Simulation summary

PBEsol run on Ta5NbC3N3 in Amm2, (010) surface, 4.5 Å film finished: electron work function = 4.53 eV